With PET-MAD-S 1.6 (machine-learned potential), we obtain for K2O [Pnma, #62] a lowest optical phonon frequency at Γ (imaginary shown as negative) of 68.34 cm^-1, a mean κ_lat (T = 300 K) of 1.141 W/(m·K) and an orientation-averaged phonon thermal conductivity at 300 K for isotopically pure material of 1.141 W/(m·K).
With HSE06, we obtain for ordered Mg0.25Zn0.75Te0.25Se0.75 [Pm, #6] (on the lattice of CdZn3TeSe3) a lowest optical phonon frequency at Γ (imaginary shown as negative) of 54.48 cm^-1.
With MACE-MPA-0 (machine-learned potential), we obtain for rhombohedral BiFeO3 (remark: without LO-TO splitting) a highest-frequency Γ mode without LO–TO splitting of 557 cm^-1. Experimentally, BiFeO3 (R3c) has a highest zone-centre phonon of 525 cm⁻¹ (rhombohedral R3c, bulk sample, E mode, Raman spectroscopy).
Calculations on cubic CdSe [F-43m, #216] (+1% uniaxial strain along [110]) with WC yield an elastic strain energy of 0.371 meV per atom and a uniaxial stress (tension positive) of 0.436 GPa.
With GGA-PBEsol, we obtain for CaO6SeZn2 [R-3, #148] (on the lattice of CaZn2TeO6) a calculated energy gap of 1.70 eV.
Calculations on CFe2La2Si2 [C2/m, #12] with r²SCAN yield a calculated density of 6.113 g/cm³, a nearest-neighbor distance averaged over all atoms of 2.193 Å, a lattice parameter along the a axis of 10.93 Å, a b-axis lattice constant of 3.998 Å, a c-axis length of 7.110 Å and a cell angle beta (conventional cell) of 126.8 deg.
With HSE06, we obtain for ordered Si0.5Ge1.5C3 [Cm, #8] a maximum phonon frequency at Γ (simulation cell) of 970.9 cm^-1.
Calculations on GaAlS3 [Cc] (+1.5% uniaxial strain along [001]) with GGA-PBEsol yield a static dielectric constant ε0 of 9.8.
With GGA-PBEsol, we obtain for RbRhS2 [R-3m] a volume of 20.4 Å³/atom.
With LDA, we obtain for In2Te [C2/m, #12] a D(E) averaged from about 0.2 eV below to about 0.2 eV above EF of 0.422 states/eV per atom.
Calculations on BNiRh2Ti [P4/mmm, #123] with MACE-MPA-0 (machine-learned potential) yield a volume of 12.7 Å³/atom.
With HSE06, we obtain for Cs2CuF6K [Fm-3m, #225] a lowest optical phonon frequency at Γ (imaginary shown as negative) of 64.35 cm^-1.